DFT results

crystal & symmetry & functional & formation energy [eV/atom] \\
\hline
Ca3Au4Al4 & I-43m & DFT-r2SCAN & -0.69 \\